Computed values

* Mo3SiGe5 (C2): vdW-DF3-opt1 energy of mixing ΔE_mix (reference states: MoSi2 and MoGe2, both in space group P6222) 13.38 meV per atom